Q: What does HSE06 hybrid DFT give for Mo6Ta2TiZr (Amm2) ((001) in-plane biaxial strain of -0.5%)?
A: The density of states within about 0.2 eV of the Fermi energy is 0.681 states/eV per atom.

Q: What does DFT (PBEsol) give for AlPd2V (Fm-3m) (keeping the VNi2Al lattice)?
A: The density of states within about 0.2 eV of the Fermi energy is 1.004 states/eV per atom, the mean Fermi velocity ⟨vF⟩ is 2.774 10⁵ m/s and the largest local magnetic moment (spin contribution) is 0.000 μB.

Task: estimate the rev-vdW-DF2 result for CCdTi2 (R3m).
Answer: density of states within about 0.2 eV of the Fermi energy 0.650 states/eV per atom and mean Fermi velocity ⟨vF⟩ 2.877 10⁵ m/s

Q: What does DFT (PBEsol) give for GeNi (I41/amd)?
A: The density of states within about 0.2 eV of the Fermi energy is 0.712 states/eV per atom, the mean Fermi velocity ⟨vF⟩ is 3.752 10⁵ m/s, the Drude ħω_p (rms average over x, y and z) is 5.566 eV, the basal-plane Drude plasma energy ħω_p is 5.934 eV, the Drude plasma frequency for light polarized along c is 4.744 eV and the ρ0λ averaged over transport directions is 7.723 10⁻¹⁶ Ω m².

Task: estimate the HISS result for AgCu5 (Cmmm).
Answer: density of states within about 0.2 eV of the Fermi energy 0.216 states/eV per atom

Task: estimate the BEEF-vdW result for Mo2S5SeTa (P3m1).
Answer: density of states within about 0.2 eV of the Fermi energy 0.290 states/eV per atom

Q: What does DFT-LDA give for IrNi (R-3m)?
A: The density of states within about 0.2 eV of the Fermi energy is 1.444 states/eV per atom and the mean Fermi velocity ⟨vF⟩ is 3.648 10⁵ m/s.

Task: estimate the optB86b-vdW+U result for EuIrGe2 (R-3m).
Answer: density of states within about 0.2 eV of the Fermi energy 0.569 states/eV per atom, mean Fermi velocity ⟨vF⟩ 4.187 10⁵ m/s, DOS spin polarization near EF 7.13 % and largest local magnetic moment (spin contribution) 6.696 μB

Q: What does r2SCAN meta-GGA give for In2Pt2Sn (P-3m1)?
A: The density of states within about 0.2 eV of the Fermi energy is 0.304 states/eV per atom, the Drude ħω_p (rms average over x, y and z) is 5.003 eV, the basal-plane Drude plasma energy ħω_p is 5.685 eV, the Drude plasma frequency for light polarized along c is 3.232 eV, the ρ0λ averaged over transport directions is 17.21 10⁻¹⁶ Ω m² and the bulk resistivity × MFP, basal plane is 14.25 10⁻¹⁶ Ω m².

Task: estimate the rMS-RPBEl result for IrNiPtTi (Pmmm) (remark: doubtful: the cells may be in different spin or electronic states, so their differences needn't come from the stated change).
Answer: density of states within about 0.2 eV of the Fermi energy 0.757 states/eV per atom and mean Fermi velocity ⟨vF⟩ 2.817 10⁵ m/s

Task: estimate the HSE06 hybrid DFT result for Ge2PbSn (Pmc21) (under biaxial strain of +1.6% in the (001) plane, other dimensions fixed).
Answer: density of states within about 0.2 eV of the Fermi energy 0.040 states/eV per atom, E_strain 5.655 meV atom⁻¹ and average in-plane normal stress (+ tensile, − compressive) 1.839 GPa

Q: What does DFT-LDA give for TaCu3Zn2 (P4/mmm)?
A: The density of states within about 0.2 eV of the Fermi energy is 0.410 states/eV per atom.

Q: What does optB88-vdW give for Ru2Sc3Si (P4/mmm)?
A: The density of states within about 0.2 eV of the Fermi energy is 0.378 states/eV per atom.

Task: estimate the r2SCAN meta-GGA result for Ba2Pb2As2O (I4/mmm) (on the lattice of Ba2Ca2As2O).
Answer: density of states within about 0.2 eV of the Fermi energy 0.090 states/eV per atom

Task: estimate the TPSS result for Zr4CN (Cmmm).
Answer: density of states within about 0.2 eV of the Fermi energy 0.621 states/eV per atom

Task: estimate the DFT (PBEsol) result for GeHf4Si (I422).
Answer: density of states within about 0.2 eV of the Fermi energy 0.412 states/eV per atom, G_VRH 99.88 GPa, Hill-averaged Young's modulus 243.9 GPa, elastic stiffness coefficient c11 258.5 GPa, elastic stiffness coefficient c12 88.59 GPa and elastic stiffness coefficient c13 87.70 GPa

Q: What does MS-PBEl give for CCu2Ni6 (Fm-3m) (keeping the Ni6Zn2C lattice)?
A: The density of states within about 0.2 eV of the Fermi energy is 1.033 states/eV per atom.

Q: What does SOGGA give for Au2InSn3 (P-4m2)?
A: The density of states within about 0.2 eV of the Fermi energy is 0.363 states/eV per atom.

Q: What does DFT-LDA give for CuIr2Ta (P4/mmm) (keeping the TaCo2Cu lattice)?
A: The density of states within about 0.2 eV of the Fermi energy is 0.137 states/eV per atom.

Q: What does DFT (PBEsol) give for Ag2AuNb (I4/mmm)?
A: The density of states within about 0.2 eV of the Fermi energy is 0.527 states/eV per atom, the mean Fermi velocity ⟨vF⟩ is 3.708 10⁵ m/s, the G_VRH is 45.98 GPa, the Hill-averaged Young's modulus is 126.4 GPa, the elastic stiffness coefficient c11 is 228.0 GPa and the elastic stiffness coefficient c12 is 116.0 GPa.

Task: estimate the PBEsol+SOC result for A15 AuV3 (Pm-3n) ((001) in-plane biaxial strain of -2.4%) (remark: doubtful: the average over energy may be far from the value at the Fermi level itself, and can even change the other way).
Answer: density of states within about 0.2 eV of the Fermi energy 1.713 states/eV per atom

Task: estimate the HSE06 hybrid DFT result for ZrVMo (Imma).
Answer: density of states within about 0.2 eV of the Fermi energy 0.885 states/eV per atom

Task: estimate the BEEF-vdW result for CSiSn6 (P3m1) (under biaxial strain of +1.5% in the (0001) plane, other dimensions fixed).
Answer: density of states within about 0.2 eV of the Fermi energy 0.304 states/eV per atom, E_strain 3.489 meV atom⁻¹ and average in-plane normal stress (+ tensile, − compressive) 1.315 GPa

Q: What does DFT (PBEsol) give for AuInSb2 (P-4m2)?
A: The density of states within about 0.2 eV of the Fermi energy is 0.483 states/eV per atom, the elastic stiffness coefficient c11 is 84.78 GPa, the elastic stiffness coefficient c12 is 39.23 GPa, the elastic stiffness coefficient c13 is 46.05 GPa, the elastic stiffness coefficient c33 is 48.60 GPa and the elastic stiffness coefficient c44 is -1.75 GPa.